* ordered Mg0.2Hg0.4Zn0.4Te (space group Imm2), (1 0 0) face, d_slab = 4.4 Å: HSE06 hybrid DFT surface energy 0.2 J/m2
* Nb3Ti7 (space group C2/m), (1 1 0) face, d_slab = 13.0 Å: HSEsol (remark: doubtful: it includes the strain energy of another functional's geometry) surface energy 2.2 J/m2
* WTa3 (space group R-3m), (0001) face, d_slab = 3.8 Å: r²SCAN+SOC (remark: doubtful: it includes the strain energy of another functional's geometry) surface energy 3.1 J/m2
* Sc2Ag2Al (space group Cmmm), (100) surface, 8.8 Å film: PET-OMat-S (machine-learned potential) surface energy 1.2 J/m2